First-principles data

[PBEsol] Ti4Hf4CN7 (Amm2), at 20 GPa: density of states within about 0.4 eV of the Fermi energy = 0.306 states/eV per atom
[LDA] CoRu (R-3m, rhombohedral): density of states within about 0.4 eV of the Fermi energy = 1.459 states/eV per atom, maximum spin magnetic moment on a single atom = 1.071 μ_B
[PBE] N3TiZr2 (C2/m, monoclinic), C2/m-ordered, unlike-pair fraction 44%: density of states within about 0.4 eV of the Fermi energy = 0.376 states/eV per atom
[PBEsol] Fe13Pt3 (P4/mmm, tetragonal), in the Fe13Co3 lattice: density of states within about 0.4 eV of the Fermi energy = 1.018 states/eV per atom, spin polarization near EF = -17.63 %, maximum spin magnetic moment on a single atom = 2.464 μ_B
[WC] CrN2W (P3m1, trigonal), P3m1-ordered, unlike-pair fraction 6%: density of states within about 0.4 eV of the Fermi energy = 0.556 states/eV per atom
[PBE] Hf3Si8Zr (C222, orthorhombic): density of states within about 0.4 eV of the Fermi energy = 0.314 states/eV per atom
[PBE] CaCo4O8 (R-3m, rhombohedral) (remark: doubtful): density of states within about 0.4 eV of the Fermi energy = 0.556 states/eV per atom, spin polarization near EF = -65.32 %
[PBE] CHf4N (P2/c, monoclinic), in the Ti4CN lattice: density of states within about 0.4 eV of the Fermi energy = 0.434 states/eV per atom
[LDA] Nb2S3Te (Imm2, orthorhombic): density of states within about 0.4 eV of the Fermi energy = 0.691 states/eV per atom
[LDA] Ga4GeTe7 (P-3m1, trigonal): density of states within about 0.4 eV of the Fermi energy = 0.438 states/eV per atom
[PBEsol] Co6Nb7 mu phase, under uniaxial strain of +1% in the [0001] direction, other dimensions fixed: density of states within about 0.4 eV of the Fermi energy = 1.091 states/eV per atom, E_strain = 1.416 meV atom⁻¹, uniaxial tensile stress (negative in compression) = 3.728 GPa
[PBEsol] Ge3Ni8Si5 (Cm, monoclinic): density of states within about 0.4 eV of the Fermi energy = 0.286 states/eV per atom
[TPSS] C14 Laves phase NbFe2 (P63/mmc), -4.5% biaxial strain in the (0001) plane, other dimensions held (remark: doubtful): density of states within about 0.4 eV of the Fermi energy = 1.111 states/eV per atom, spin polarization near EF = 7.24 %, maximum spin magnetic moment on a single atom = 0.828 μ_B
[r2SCAN+rVV10] Mo3NbS8 (Imm2, orthorhombic) (remark: doubtful): density of states within about 0.4 eV of the Fermi energy = 0.226 states/eV per atom
[LDA] Mn2Ta (P63/mmc, hexagonal): density of states within about 0.4 eV of the Fermi energy = 1.431 states/eV per atom
[PBEsol] Pt2Si (Pnma): density of states within about 0.4 eV of the Fermi energy = 0.151 states/eV per atom
[PBEsol] CrFe2Co2Ni7 (P-4m2): density of states within about 0.4 eV of the Fermi energy = 1.016 states/eV per atom, spin polarization near EF = -15.38 %, maximum spin magnetic moment on a single atom = 2.827 μ_B
[PBEsol] Ge7Mo4Si (Pm, monoclinic), biaxial ε∥ = -0.5%, (001) plane: density of states within about 0.4 eV of the Fermi energy = 0.139 states/eV per atom, E_strain = 1.050 meV atom⁻¹, average in-plane stress (tensile positive) = -1.921 GPa
[PBEsol] CoNiSb6 (C2/m), -2% biaxial strain in the (001) plane: density of states within about 0.4 eV of the Fermi energy = 0.389 states/eV per atom, E_strain = 9.640 meV atom⁻¹, average in-plane stress (tensile positive) = -3.459 GPa
[PBEsol] Co7Pd6Pt (P4/mmm, tetragonal), at 4 gigapascals: density of states within about 0.4 eV of the Fermi energy = 1.203 states/eV per atom, spin polarization near EF = -70.34 %, maximum spin magnetic moment on a single atom = 1.859 μ_B
[r²SCAN] CdCoAl4 (Pmma): density of states within about 0.4 eV of the Fermi energy = 0.322 states/eV per atom
[LDA] CoTe4Ti (P2/m, monoclinic): density of states within about 0.4 eV of the Fermi energy = 0.758 states/eV per atom
[PBE+D3(BJ)] W3MoSe3Te5 (Pm), +0.8% uniaxial strain along [010]: density of states within about 0.4 eV of the Fermi energy = 0.295 states/eV per atom, E_strain = 0.498 meV atom⁻¹, uniaxial tensile stress (negative in compression) = 0.852 GPa
[PBEsol] Fe2MnNi9 (P-3m1, trigonal), ε_[1-100] = +1.5%, uniaxial: density of states within about 0.4 eV of the Fermi energy = 0.845 states/eV per atom, spin polarization near EF = -35.38 %, maximum spin magnetic moment on a single atom = 3.195 μ_B, E_strain = 2.147 meV atom⁻¹, uniaxial tensile stress (negative in compression) = 4.248 GPa